We ran r2SCAN on F on O's site in bixbyite In2O3 in Ia-3 (charge +1) and found that its Q_In (Bader, single atom at r = 2.2 Å from the defect centre) is 1.94 e, its Q_In (Bader, single atom at r = 2.3 Å from the defect centre) is 1.95 e, its ⟨q_Bader⟩ over 2 In atoms at 2.4 Å from the defect centre is 1.94 e, its ⟨q_Bader⟩ over 5 O atoms at 2.8 Å from the defect centre is -1.28 e, its ⟨q_Bader⟩ over 2 O atoms at 3.2 Å from the defect centre is -1.28 e and its ⟨q_Bader⟩ over 2 O atoms at 3.3 Å from the defect centre is -1.28 e.